Computed values

tetragonal LiBaN (P4$_2$/mmc) by DFT-HSE06 (remark: doubtful: it includes the strain energy of another functional's geometry) → ΔE$_f$ -0.39 eV atom⁻¹
In5As2PSO2 (Pmm2) by DFT (LDA) → ΔE$_f$ -0.54 eV atom⁻¹
KNaZn2As2 (P-3m1) by DFT-HSE06 (remark: doubtful: it includes the strain energy of another functional's geometry) → ΔE$_f$ -0.53 eV atom⁻¹
monoclinic Mg$_4$GeSe$_3$S$_2$ (Cm) by PET-OMAD-S (machine-learned potential) → ΔE$_f$ -1.12 eV atom⁻¹